We ran DFT-PBEsol on BaSrCu2S2F2 [P4mm, no. 99] (strained +3.6% in shear between [110] and [001]) and found that its calculated lowest direct band-gap energy E_dir is 1.635 eV.

We ran HSE12s on Pd3CuZn2 [P4/mmm, no. 123] (remark: doubtful: the cell is unstable against strain in DFT) and found that its C11 is 139.6 GPa, its C12 is 159.2 GPa, its C13 is 120.7 GPa, its C33 is 195.2 GPa and its C44 is 70.31 GPa.

We ran optPBE-vdW on ScPdSn [P63mc, no. 186] and found that its cell volume per atom is 20.3 Å³ per atom.

We ran DFT-PBEsol on La3O4At [P4/mmm] and found that its GH is 30.80 GPa, its Young's modulus (Voigt–Reuss–Hill average) is 78.46 GPa, its C11 is 148.6 GPa, its C12 is 52.64 GPa and its C13 is 26.87 GPa.